| Compound | Space group | Case | Functional | Cubic anharmonic force as a percentage of the harmonic force at classical thermal displacements | Four-phonon share of heat-carrying phonon scattering in per cent | Percentage contribution of tunneling to thermal conductivity |
|---|---|---|---|---|---|---|
| BaLaAgO3 | P21/m | at 300 K | DFT (r2SCAN) | 20 | 12 | 10 |
| ordered Hg₀.₅Zn₀.₅Te | Pmn2₁ | at T = 300 K | r2SCAN+rVV10 | 25 | 36 | 7 |
| Ba₂TeF₂ | I4/mmm | at T = 300 K | r2SCAN+rVV10 | 21 | 12 | 2 |
| magnesium titanium oxide Mg₆TiO₈ | Fm-3m | at T = 300 K | DFT (r2SCAN) | 14 | 4 | 6 |